DFT results

VWGe<sub>4</sub> (110) (space group C2/m) (film thickness 12.2 Å) was studied in r²SCAN, where its workfunction equals 4.93 eV.
The (101) surface of BaCo2N2 (space group I4/mcm) (10.0 Å film) was studied in WC, where its workfunction equals 2.79 eV.
ScRuIn (110) (space group I4mm) (film thickness 4.7 Å) was studied in vdW-DF3-opt1, where its workfunction equals 4.25 eV.
Ba<sub>2</sub>LuWO<sub>6</sub> (110) (space group Fm-3m) (film thickness 5.9 Å) was studied in r²SCAN, where its workfunction equals 3.49 eV.
Within PBEsol, a (010)-oriented film of NbMo<sub>4</sub> (≈9-Å-thick layer, film plane {110} in the underlying cubic frame, outermost Mo exchanged for Re) is found to have a workfunction of 4.88 eV.
Within PBEsol+SOC, MnFe<sub>4</sub>Ni<sub>5</sub> (110) (space group P4/m) (film thickness 3.9 Å) is found to have a workfunction of 4.32 eV.
La<sub>3</sub>Ag<sub>2</sub>Zn (110) (space group P4/mmm) (film thickness 10.6 Å) was studied in HSE06, where its workfunction equals 2.89 eV.
Within HSE06, MgPt<sub>2</sub>In (100) (space group I4/mmm) (film thickness 8.3 Å) is found to have a workfunction of 4.10 eV.
Within LDA, the (10-10) surface of TiCu2Al (space group P63/mmc) (7.1 Å film) is found to have a workfunction of 4.26 eV.
Within r²SCAN+SOC, BaPd<sub>2</sub>Ga (10-10) (space group P6<sub>3</sub>/mmc) (film thickness 3.8 Å) is found to have a workfunction of 2.65 eV.
Within PBEsol, a (001) film of Ti4CSb2 (about 14 Å thick (on the ordered crystal's own axes), with V for the outermost Ti) is found to have a workfunction of 4.05 eV.
Within rMS-RPBEl, a (110) film of TaMn (about 13 Å thick) is found to have a workfunction of 4.56 eV.
Within PBEsol, LaScP<sub>2</sub> (10-10) (space group R-3m) (film thickness 11.5 Å) is found to have a workfunction of 3.05 eV.
Within r²SCAN, MgLaRhGe<sub>2</sub> (100) (space group I-4m2) (film thickness 12.5 Å) is found to have a workfunction of 3.58 eV.
Within HLE17, the (110) surface of Zr2AgIn (space group P4/mmm) (4.4 Å film) is found to have a workfunction of 4.26 eV.
Within PBEsol, the (110) surface of BaMg3 (space group Fm-3m) (16.5 Å film) is found to have a workfunction of 2.71 eV.
ordered Ba<sub>0.5</sub>Sr<sub>0.5</sub>Au<sub>2</sub> (11-20) (space group P6/mmm) (film thickness 4.8 Å) was studied in PBEsol (remark: doubtful), where its workfunction equals 4.15 eV.
α-polonium (311) (film thickness 8.0 Å) was studied in PBEsol+SOC, where its workfunction equals 4.22 eV.
Pd<sub>4</sub>Ni<sub>2</sub>Ge<sub>2</sub>Si (010) (space group Amm2) (film thickness 21.7 Å) was studied in PBEsol, where its workfunction equals 4.72 eV.
Sr<sub>4</sub>Mg<sub>3</sub>Ag (110) (space group P4/mmm) (film thickness 11.4 Å) was studied in LDA, where its workfunction equals 1.73 eV.
The (110) surface of CoNi4Al5 (space group C2/m) (7.6 Å film) was studied in r²SCAN, where its workfunction equals 4.57 eV.
Within HSE03, NiCuTe (001) (space group P4/nmm) (film thickness 5.8 Å) is found to have a workfunction of 4.67 eV.
A (101)-oriented film of Pd<sub>4</sub>Si (approximately 9 Å thick, with Ag on the outermost Pd sites) was studied in HSEsol, where its workfunction equals 4.44 eV.
Sr<sub>2</sub>CaAu (010) (space group Pnma) (film thickness 20.6 Å) was studied in optB86b-vdW, where its workfunction equals 2.72 eV.
Within HSE12s, the (010) surface of Y6N5F (space group C2/m) (5.2 Å film) is found to have a workfunction of 2.68 eV.
W<sub>3</sub>CrB<sub>4</sub> (100) (space group Imm2) (film thickness 4.6 Å) was studied in HSE06, where its workfunction equals 4.63 eV.
Within LDA, the (111) surface of Rh3Ni (space group Pm-3m) (4.3 Å film) (remark: doubtful) is found to have a workfunction of 5.39 eV.
Within r²SCAN+rVV10, ScPtNiSn (110) (space group F-43m) (film thickness 6.8 Å) is found to have a workfunction of 4.07 eV.
Within rMS-RPBEl, an atomically thin sheet of Hf<sub>2</sub>TiTe<sub>6</sub> (space group R-3) (1-layer-thick film) (remark: doubtful) is found to have a workfunction of 4.66 eV.
Within PBEsol, ScAg<sub>3</sub>Zn<sub>2</sub> (10-10) (space group P6<sub>3</sub>/mmc) (film thickness 11.6 Å) is found to have a workfunction of 4.38 eV.
Within PBEsol, Rh<sub>6</sub>Al<sub>2</sub>B (111) (space group Fm-3m) (film thickness 4.5 Å) is found to have a workfunction of 5.08 eV.
A (100)-oriented film of Ni<sub>5</sub>Ge (~11 Å thick) was studied in r²SCAN (remark: doubtful), where its workfunction equals 4.37 eV.